Simulation summary

1. Si on Ga's site with added H near the interface of Al2O3 on cation-terminated In0.5Ga0.5As(001), 3.7 Å into the In0.5Ga0.5As from interface 1, its upper cation-terminated (001) face against Al2O3: DFT (r2SCAN) (remark: one site in one model; the passivant doesn't stay bonded at the defect; includes a wider rearrangement of the stack; not checked against measurements) energy change upon passivation, with atoms supplied by or released as H2 molecules and the Fermi energy at the center of the In0.5Ga0.5As bandgap (negative when exothermic) 0.70 eV